crystal	space group	case	functional	remark	A_iso(¹¹⁵In) [MHz]	anisotropic ¹¹⁵In hyperfine interaction constant b (A∥ = a + 2b) [MHz]
bixbyite indium oxide	-	substitutional Al impurity at the In site, charge +1, spin 1/2, on the In site with 6 O at a mean 2.19 Å, about C2 symmetry, nucleus: In with 6 O at 2.12 to 2.24 Å, 5.1 Å from the atom with the most spin, mean of 2 alike	PBEsol on HSE06 geometries	the isotropic part lacks core polarization	-8.03	0.53
monoclinic IGZO	P2/m, No. 10	Zn on the In site, Ga and Zn ordered in rows, charge 0, spin 1/2, on the In site with 6 O at a mean 2.19 Å, about C2h symmetry, nucleus: In with 6 O at 2.16 to 2.23 Å, 2.18 Å from the atom with the most spin, mean of 4 alike	DD-PBE0 on HSE06 geometries	the isotropic part lacks core polarization	-36.6	-0.32